First-principles data

Within LAK ΔSCF on r²SCAN geometries, an O atom (of a hydroxyl; neighbours Ga at 2.16 Å (which has 5 O), In at 2.20 Å (6 O), In at 2.20 Å (6 O); H at 0.969 Å; 0.97 Å from the defect) at an O vacancy holding two H (charge +2; as one H on metal and a hydroxyl; the missing O was bonded to 4 In; nearest metals In at 2.1 Å, In at 2.5 Å, In at 2.6 Å, In at 3.1 Å and In at 3.7 Å) in amorphous In-Ga-Zn oxide (In:Ga:Zn = 3:1:1) (remark: a learned potential made the glass; without the cell's charged background, about 0.2 eV higher per unit of positive charge) is found to have a ΔBE(O 1s) relative to the O mean in the defect-free film of 1.92 eV.

An O atom (bonded to C and Ti, and to Si of the surface; one of 3 alike) of intact adsorbed Ti(OMe)4 on bare Pnma-NiSi(010) (shortest cell edge along b) (adsorbate coverage of 0.89 per nm²) was studied in r²SCAN ΔSCF on r²SCAN+rVV10 geometries (remark: not checked against measurements; the thin slab distorts; the surface is metastable, as it has a lower form; partly dissociated, with a bond stretched by over 18%), where its core-level O 1s binding-energy shift (relative to O bonded to C and Ti in gaseous Ti(OMe)4, after adding the adsorbate-free surface's work function) equals 0.61 eV, its initial-state part of the O 1s shift (relative to O bonded to C and Ti in gaseous Ti(OMe)4, after adding the adsorbate-free surface's work function) equals 2.69 eV and its final-state (screening) part of the O 1s shift (relative to O bonded to C and Ti in gaseous Ti(OMe)4, after adding the adsorbate-free surface's work function) equals -2.08 eV.

An O atom (neighbours Ga at 1.83 Å (which has 4 O), Zn at 2.11 Å (5 O), In at 2.24 Å (6 O), In at 2.33 Å (6 O)) in amorphous InGaZnO4 (cooled at 3 K/ps) (defect-free, quenched sample 6) was studied in LAK ΔSCF on r²SCAN geometries (remark: not checked against measurements; a learned potential made the glass), where its ΔBE(O 1s) relative to the O mean in the defect-free film equals -0.04 eV.

Within LAK ΔSCF on r²SCAN geometries, an O atom (neighbours Ga at 1.80 Å (which has 4 O), Zn at 1.89 Å (4 O), Zn at 1.98 Å (4 O)) in amorphous Ga-Zn oxide (Ga:Zn = 1:5) (defect-free, quenched sample 3) (remark: not checked against measurements; a learned potential made the glass) is found to have a ΔBE(O 1s) relative to the O mean in the defect-free film of -0.35 eV.

An O atom (bonded to 3 Al at 1.77 to 1.87 Å; 2.4 Å from the defect's centre; 5.3 Å into the amorphous Al2O3 from the other interface) at an O vacancy (charge 0; 5.2 Å into the amorphous Al2O3 from the interface) in a stack of non-crystalline Al2O3 layer over a non-crystalline InGa3Zn2O8 underlayer was studied in r²SCAN ΔSCF on HSE06 geometries (remark: atoms' shifts narrowly missed their lab check; one small model of the interface), where its ΔBE(O 1s) vs. the interior mean of defect-free amorphous Al2O3 equals -0.09 eV.

Substitutional copper on the lanthanum site (Cu_La) in hexagonal La2O3 (P-3m1, no. 164) (charge -2, atom: O with 1 Cu at 1.85 Å and 3 La at 2.39 to 2.46 Å, 1.8 Å from the defect) was studied in r²SCAN ΔSCF (remark: such values missed their lab check), where its O 1s binding energy shift with respect to the corresponding site in the pristine bulk equals 0.22 eV, its O 1s core-level binding energy shift relative to the average over O sites in the perfect crystal equals 0.35 eV, its initial-state contribution to the O 1s core-level shift relative to the same site in the perfect crystal equals 0.22 eV and its ΔE_B(O 1s) due to final-state effects (vs. the same site in the pristine host) equals 0.00 eV.

An O atom (neighbours Ga at 1.82 Å (which has 4 O), Ga at 1.84 Å (4 O); 3.78 Å from the defect) at an O vacancy (charge 0; the missing O was bonded to 2 In and 1 Ga; nearest metals In at 1.6 Å, Ga at 1.8 Å, In at 2.7 Å, Ga at 3.0 Å and Ga at 3.3 Å) in a-InGaO (In:Ga = 1:2) was studied in HSE06 ΔSCF on r²SCAN geometries (remark: not checked against measurements; a learned potential made the glass), where its ΔBE(O 1s) relative to the O mean in the defect-free film equals -0.23 eV.

An O atom (in a molecule with no bond to the surface; bonded to C) of intact adsorbed benzaldehyde on Ru(0001), with a full layer of H in fcc hollows (coverage 0.99 per nm²) was studied in RPBE ΔSCF on r²SCAN+rVV10 geometries (remark: not checked against measurements; a charge-transfer final state, so the main line may lie higher), where its core-level O 1s binding-energy shift (relative to O bonded to C in gaseous benzaldehyde, after adding the adsorbate-free surface's work function) equals -1.93 eV.

An O atom (neighbours Zn at 1.95 Å (which has 4 O), In at 2.06 Å (5 O), In at 2.13 Å (4 O); 2.65 Å from the defect) at an O vacancy holding two H (charge 0; as two H on metals; the missing O was bonded to 2 In and 2 Zn; nearest metals Zn at 1.9 Å, In at 2.4 Å, Zn at 2.6 Å, In at 2.8 Å and Zn at 3.0 Å) in amorphous In-Zn oxide (In:Zn = 1:2) was studied in LAK ΔSCF on r²SCAN geometries (remark: not checked against measurements; a learned potential made the glass), where its ΔBE(O 1s) relative to the O mean in the defect-free film equals -0.68 eV.

The fluorine-titanium pair (F_i–Ti_Zr) in monoclinic ZrO2 (P21/c, no. 14) (charge -1, atom: O with 3 Zr at 2.10 to 2.20 Å and 1 Ti at 2.56 Å, 2.6 Å from the defect) was studied in HSE06 ΔSCF on r²SCAN geometries (remark: such values missed their lab check), where its O 1s binding energy shift with respect to the corresponding site in the pristine bulk equals -0.52 eV and its O 1s core-level binding energy shift relative to the average over O sites in the perfect crystal equals -0.27 eV.

Within r²SCAN ΔSCF, an O atom (neighbours Zn at 2.03 Å (which has 5 O), In at 2.15 Å (5 O), In at 2.16 Å (6 O), In at 2.21 Å (5 O)) in amorphous In-Ga-Zn oxide (In:Ga:Zn = 5:1:6) (defect-free, quenched sample 5) (remark: not checked against measurements; a learned potential made the glass) is found to have a ΔBE(O 1s) relative to the O mean in the defect-free film of 0.10 eV.

Within r²SCAN ΔSCF on r²SCAN+rVV10 geometries, an O atom (bonded to H and C, and to 2 Mo of the surface) of intact adsorbed tBuOH on bare Mo(110) surface (adsorbate coverage of 0.89 per nm²) (remark: not checked against measurements) is found to have a core-level O 1s binding-energy shift (relative to O bonded to H and C in gaseous tBuOH, after adding the adsorbate-free surface's work function) of -0.23 eV, an initial-state part of the O 1s shift (relative to O bonded to H and C in gaseous tBuOH, after adding the adsorbate-free surface's work function) of 3.28 eV and a final-state (screening) part of the O 1s shift (relative to O bonded to H and C in gaseous tBuOH, after adding the adsorbate-free surface's work function) of -3.51 eV.